AgCuNiSn (R3m) by r²SCAN+rVV10 -> density of states within about 0.2 eV of the Fermi energy 0.395 states/eV per atom
MoCoSi (F-43m) by DFT-LDA -> density of states within about 0.2 eV of the Fermi energy 1.461 states/eV per atom, average band velocity magnitude at E_F 1.858 10⁵ m/s, largest atomic spin magnetic moment 0.000 μB
ordered Si0.5Sn0.5 (No. 187) by r2SCAN meta-GGA -> density of states within about 0.2 eV of the Fermi energy 0.262 states/eV per atom
FeVBr6, 2D sheet, +1.6% in-plane biaxial strain by DFT (PBEsol) (remark: not the ground state) -> density of states within about 0.2 eV of the Fermi energy 1.473 states/eV per atom, near-E_F spin polarization 15.05 %, largest atomic spin magnetic moment 3.589 μB, strain energy per atom 1.989 meV per atom, mean in-plane 2D stress (positive = tensile) 0.480 N/m
GeSi3C (No. 160) by rSCAN -> density of states within about 0.2 eV of the Fermi energy 0.073 states/eV per atom
Cd3STe2 (P-3m1) by DFT (PBEsol) -> density of states within about 0.2 eV of the Fermi energy 0.296 states/eV per atom
SbGa2P2As (Imm2), -1% biaxial strain in the (100) plane by DFT (PBE) -> density of states within about 0.2 eV of the Fermi energy 0.164 states/eV per atom, strain energy per atom 1.983 meV per atom, direction-averaged in-plane stress σ_ip (positive for tension) -1.244 GPa
Cu2SeBr2 (Pmmm) by DFT-LDA -> density of states within about 0.2 eV of the Fermi energy 0.869 states/eV per atom
CoMo2 (No. 225), under 4 GPa by AM05 -> density of states within about 0.2 eV of the Fermi energy 1.254 states/eV per atom
OsMoTa2 (No. 225), +1.5% (001) biaxial strain by DFT (PBE) -> density of states within about 0.2 eV of the Fermi energy 0.273 states/eV per atom, average band velocity magnitude at E_F 5.023 10⁵ m/s, strain energy per atom 12.21 meV per atom, direction-averaged in-plane stress σ_ip (positive for tension) 7.923 GPa
Y2PCl3 (P4/mmm), +1.5% biaxial strain in the (100) plane by DFT (PBEsol) (remark: doubtful) -> density of states within about 0.2 eV of the Fermi energy 0.242 states/eV per atom
ordered MnP0.5As0.5 (No. 31), -1.5% (001) biaxial strain by DFT (PBE) (remark: doubtful: the average over energy may be far from the value at the Fermi level itself, and can even change the other way) -> density of states within about 0.2 eV of the Fermi energy 0.506 states/eV per atom
ordered Zr0.5Ti1.5Te2P, 2D sheet, +1.5% in-plane biaxial strain by DFT (PBE) -> density of states within about 0.2 eV of the Fermi energy 0.402 states/eV per atom
IrPdSi (No. 189) by DFT-LDA -> density of states within about 0.2 eV of the Fermi energy 0.623 states/eV per atom
NiHI (No. 194), at the lattice parameters of VHI by DFT-LDA (remark: doubtful) -> density of states within about 0.2 eV of the Fermi energy 0.649 states/eV per atom
WTaSSe3 (No. 156), uniaxial strain ε = -3% along [11-20] by PBE+D3(BJ) -> density of states within about 0.2 eV of the Fermi energy 0.460 states/eV per atom, strain energy per atom 10.57 meV per atom, uniaxial stress σ (positive in tension) -5.710 GPa
Sr2HfRuO6 (I4/m) by DFT (PBEsol) -> density of states within about 0.2 eV of the Fermi energy 0.278 states/eV per atom, near-E_F spin polarization -96.76 %, largest atomic spin magnetic moment 1.059 μB
Fe2Pt3Ni3 (Cmmm), at 20 GPa by r2SCAN meta-GGA -> density of states within about 0.2 eV of the Fermi energy 0.563 states/eV per atom, near-E_F spin polarization -54.20 %, largest atomic spin magnetic moment 3.308 μB
SbGaSe2Te (No. 8) by r2SCAN meta-GGA -> density of states within about 0.2 eV of the Fermi energy 0.122 states/eV per atom
NbMoN2 (P-6m2), +1% biaxial strain in the (0001) plane by DFT (PBE) -> density of states within about 0.2 eV of the Fermi energy 0.479 states/eV per atom, average band velocity magnitude at E_F 3.755 10⁵ m/s, strain energy per atom 4.202 meV per atom, direction-averaged in-plane stress σ_ip (positive for tension) 6.318 GPa
Ni2CoFe (No. 25), uniaxial strain ε = +1% along [001] by DFT (PBE) -> density of states within about 0.2 eV of the Fermi energy 1.031 states/eV per atom, average band velocity magnitude at E_F 2.623 10⁵ m/s, near-E_F spin polarization -70.43 %, largest atomic spin magnetic moment 2.786 μB, strain energy per atom 0.752 meV per atom, uniaxial stress σ (positive in tension) 2.169 GPa
VTi4CN4 (No. 160), +1.5% (0001) biaxial strain by revPBE -> density of states within about 0.2 eV of the Fermi energy 0.480 states/eV per atom
CSi7 (No. 156), under 6 GPa by RPBE -> density of states within about 0.2 eV of the Fermi energy 0.104 states/eV per atom
Nb2W2Mo (Cm), +3% biaxial strain in the (001) plane by r2SCAN meta-GGA -> density of states within about 0.2 eV of the Fermi energy 0.522 states/eV per atom, strain energy per atom 31.39 meV per atom, direction-averaged in-plane stress σ_ip (positive for tension) 10.31 GPa
NbInS4 (No. 187), +1.6% (0001) biaxial strain by DFT-LDA -> density of states within about 0.2 eV of the Fermi energy 1.100 states/eV per atom
TaTiC2 (No. 123) by r2SCAN meta-GGA -> density of states within about 0.2 eV of the Fermi energy 0.280 states/eV per atom, average band velocity magnitude at E_F 7.212 10⁵ m/s
VTa2CN2 (No. 156), at the lattice parameters of Ta2NbCN2 by MS2 -> density of states within about 0.2 eV of the Fermi energy 0.518 states/eV per atom
GaHgLa (No. 187) by rSCAN -> density of states within about 0.2 eV of the Fermi energy 0.698 states/eV per atom, average band velocity magnitude at E_F 4.400 10⁵ m/s
AlPdMg2 (No. 216) by DFT (PBEsol) -> density of states within about 0.2 eV of the Fermi energy 0.250 states/eV per atom, average band velocity magnitude at E_F 10.38 10⁵ m/s, Hill shear modulus 28.28 GPa, VRH Young's modulus 76.58 GPa, elastic constant C11 96.73 GPa, elastic constant C12 82.98 GPa
CuAl3 (P-3m1) by rSCAN -> density of states within about 0.2 eV of the Fermi energy 0.319 states/eV per atom, average band velocity magnitude at E_F 10.55 10⁵ m/s
Heusler Zn2CuAu by SCAN -> density of states within about 0.2 eV of the Fermi energy 0.234 states/eV per atom, average band velocity magnitude at E_F 14.01 10⁵ m/s
MoZrSiGe (No. 47) by rSCAN -> density of states within about 0.2 eV of the Fermi energy 0.526 states/eV per atom, average band velocity magnitude at E_F 5.705 10⁵ m/s